dissociation of adsorbed AlHI into adsorbed AlI and H on the Al/Ir-terminated IrAl(110) surface by harmonic transition-state theory on rev-vdW-DF2 (remark: this method missed its lab check on barriers) -> log10(k_rev/s⁻¹) at 300 °C, per site at unit coverages 10.9